DFT results

Task: estimate the MACE-MPA-0 (machine-learned potential) result for hexagonal Ni3Sn.
Answer: lowest optical phonon at the zone centre (negative if imaginary) 93.48 cm⁻¹

Task: estimate the EAM (force field) result for Zr2Al [I4/mcm] (+4.5% uniaxial strain along [100], other dimensions held).
Answer: lowest optical phonon at the zone centre (negative if imaginary) 53.72 cm⁻¹